Calculated properties

Mg2SeTe (R-3m) (-0.5% uniaxial strain along [1-100]) was studied in PBEsol (remark: without LO-TO splitting), where its highest-frequency Γ mode without LO–TO splitting equals 304 1/cm. Si5CGe4 (I-4m2) was studied in MACE-MPA-0 (machine-learned potential) (remark: without LO-TO splitting), where its highest-frequency Γ mode without LO–TO splitting equals 496 1/cm.